Computed values

We ran SevenNet-0 (machine-learned potential) on Hf4Fe (I4/m) (at 6 GPa) and found that its cell volume per atom is 19.0 Å³/atom.

We ran PBEsol on ordered CdI1.5Cl1.5 (C2) (biaxially strained by +2% in the (001) plane) (remark: without LO-TO splitting) and found that its maximum zone-center phonon frequency (no LO-TO splitting) is 260 cm-1.

We ran PBEsol on Ti2NP (R3m) and found that its lowest optical-branch frequency at the BZ center (negative for an imaginary mode) is 264.5 cm-1.

We ran r2SCAN on B2 RuAl (Pm-3m) (biaxially strained by +1% in the (110) plane) and found that its λ is 0.391 and its electron mean free path λ (300 K) is 8.495 nm.